[HSE06@PBE] InAlS3 (space group R-3), Ga substituting for Al, 1 in 6 (remark: doubtful): calculated largest E_g near the Fermi energy = 1.970 eV
[DFT-LDA] Ga3PAs2 (space group Imm2), S at the P position, on 1 of 5 sublattice sites: calculated largest E_g near the Fermi energy = 0.675 eV, calculated ε(lowest unoccupied) − ε(highest occupied) = 0.000 eV
[PBE0] Mg3STe2 (space group P3m1), Bi at the Te position (site 1 of 2), on 1 of 8 sublattice sites (remark: doubtful): calculated largest E_g near the Fermi energy = 0.893 eV, net magnetic moment of the simulation cell (spin only) = 1 μ_B, largest single-site spin moment (m_max) = 0.495 μ_B
[r2SCAN meta-GGA] ScSi2NbO8 (space group I-4m2): calculated largest E_g near the Fermi energy = 3.412 eV, calculated ε(lowest unoccupied) − ε(highest occupied) = 3.412 eV
[DFT (PBE)] In2GaAlO6 (space group P-6m2), Pb substituting for In, 1 in 8: calculated largest E_g near the Fermi energy = 1.058 eV, calculated ε(lowest unoccupied) − ε(highest occupied) = 0.000 eV
[DFT (PBE)] AlBNP (space group P3m1), under -1% of biaxial strain in the (0001) plane (on the ordered crystal's own axes): calculated largest E_g near the Fermi energy = 1.184 eV, calculated ε(lowest unoccupied) − ε(highest occupied) = 1.184 eV
[HSE06 hybrid DFT] In4TeSeS2 (space group P3m1): calculated largest E_g near the Fermi energy = 0.934 eV, calculated ε(lowest unoccupied) − ε(highest occupied) = 0.934 eV
[DFT (PBE)] MoPO5 (space group P4/n), neutral P antisite on the Mo site, 28-atom supercell: calculated largest E_g near the Fermi energy = 1.961 eV, calculated ε(lowest unoccupied) − ε(highest occupied) = 0.752 eV